Simulation summary

With r²SCAN, we obtain for CaReF6 (R-3) a V/N of 16 Å^3/atom.

Calculations on CdZn2Te3 (Cc, monoclinic) with evGW0@r2SCAN yield a theoretical energy band gap of 2.2 eV.

With HSE06, we obtain for Ca2HfOS3 (Immm, orthorhombic) a lowest zone-center optical phonon frequency (negative if imaginary) of -123.9 cm-1.

With BLYP, we obtain for Bi2CrAlO6 (R3) (on the lattice of Bi2CrGaO6) a magnetization M of 0.3 μ_B/atom.

Calculations on CuPbAsO4 (P-1, triclinic) (+0.75% biaxial strain in the (001) plane) with PBEsol (remark: doubtful: a label or description may not fit the structure that was computed) yield an ε∞ (isotropic average) of 4.796.

Calculations on PbSnTe2 (R3m, rhombohedral) (+2.4% uniaxial strain along [1-100]) with LDA yield a lowest zone-center optical phonon frequency (negative if imaginary) of 48.39 cm-1.

With r²SCAN, we obtain for NaH3N3C3O3Cl (R3m, rhombohedral) (remark: doubtful) an effective mass of electrons of 4.95 m_0.

Calculations on InGa3AsBi3 (Amm2) (-0.5% biaxial strain in the (001) plane) with r²SCAN yield an energy relative to the unstrained structure of 0.300 meV/atom and an avg. in-plane stress (+ = tension) of -0.335 GPa.

Calculations on SbAlB2P4 (Pm, monoclinic) with r²SCAN yield a lowest zone-center optical phonon frequency (negative if imaginary) of 54.12 cm-1.

Calculations on Sr2PtCu (R3m, rhombohedral) (on the lattice of Sr2NiCu) with r²SCAN (remark: without LO-TO splitting) yield a highest optical phonon frequency at Γ of 243 cm-1.

Calculations on Cu2HgTiSSe3 (Cm) (+1.5% shear strain between [001] and [010]) with LDA (remark: doubtful: the gap is so narrow that the bands may be crossed or inverted) yield a theoretical minimum direct energy gap of 0.260 eV.

Calculations on Ti3NbN2 (Imm2, orthorhombic) with PET-OMat-S (machine-learned potential) yield a lowest zone-center optical phonon frequency (negative if imaginary) of 169.1 cm-1.

With PBEsol, we obtain for CaTlSbBr2Cl4 (C2, monoclinic) (+3% uniaxial strain along [001]) a lowest zone-center optical phonon frequency (negative if imaginary) of 25.99 cm-1, an ε∞ (isotropic average) of 3.805 and an orientationally averaged refractive index in the long-wavelength limit of 1.951.

Calculations on titanium tin carbide (Ti2SnC) (R3m, rhombohedral) (on the lattice of Ti2GaC) with r²SCAN yield an average nearest-neighbor distance of 2.278 Å and an average distance from the Sn site to its 13 nearest neighbors of 2.993 Å.

Calculations on CuSb2 (Pnnm, orthorhombic) with r²SCAN yield a lowest zone-center optical phonon frequency (negative if imaginary) of 59.90 cm-1.

Calculations on InAl3PSb3 (R3m, rhombohedral) with LDA yield an effective mass of electrons of 0.08 m_0.

With PBEsol, we obtain for FrScSe2 (P63/mmc, hexagonal) an E_form of -1.6 eV/atom.

Calculations on TaAlPt4 (F-43m) with HSE06 yield a theoretical energy band gap of 0.0 eV.

Calculations on PbMg3SeTe3 (P3m1, trigonal) with PET-MAD-S 1.6 (machine-learned potential) yield an E_form of -0.9 eV/atom.

With MS0, we obtain for IrNiGe4 (P4/mmm) a N(E) within ~0.2 eV of EF of 0.276 states/eV per atom.

Calculations on Cs2ThBr5I (I4mm, tetragonal) (+0.8% uniaxial strain along [100]) with HSE06 (remark: without LO-TO splitting) yield a highest optical phonon frequency at Γ of 186 cm-1.

Calculations on YAgAs (P-6m2, hexagonal) with optB88-vdW yield a N(E) within ~0.2 eV of EF of 0.594 states/eV per atom and an average Fermi velocity of 4.252 10⁵ m/s.

With r2SCAN+D3(BJ)-ATM, we obtain for Sc4Rh4TeS3 (P-43m) an energy of mixing ΔE_mix (reference states: ScRhTe and ScRhS, both in space group F-43m) of 40.68 meV/atom.

With LDA, we obtain for HfTa2Pt2S10 (C2/m, monoclinic) (+0.75% biaxial strain in the (100) plane) a N(E) within ~0.4 eV of EF of 0.310 states/eV per atom.

Calculations on Rb2Cu2SSe (Amm2, orthorhombic) with r2SCAN+D3(BJ) yield a static k value of 7.

Calculations on ordered SrGa0.5Al3.5 (P-4m2, tetragonal) with LDA yield a V/N of 21 Å^3/atom.

With r²SCAN, we obtain for GaAl5P3Sb3 (Pmm2) a bulk modulus B of 70 GPa.

With PBEsol, we obtain for zinc-blende GaSb (F-43m) (at 2 GPa) a theoretical energy band gap of 0.3 eV. When GaSb (sphalerite, F-43m) at ambient pressure is measured, the band gap is 0.7 eV.

With r2SCAN0, we obtain for antiperovskite Ca3SnO a theoretical energy band gap of 1.2 eV.

Calculations on Ga2AlAs3 (P3m1) with PBEsol yield a theoretical minimum direct energy gap of 0.619 eV.

Calculations on Ba3Sc2ZrS9 (P-3m1, trigonal) with AM05 (remark: doubtful: it includes the strain energy of another functional's geometry) yield an E_form of -1.7 eV/atom.

Calculations on In2Ga2PSb3 (Cm, monoclinic) (at 3 GPa) with r²SCAN yield a unit-cell edge length a of 14.24 Å, a lattice constant b of 4.296 Å, a unit cell dimension c of 7.448 Å, a theoretical density of 5.664 g/cm3 and an average nearest-neighbor distance of 2.524 Å.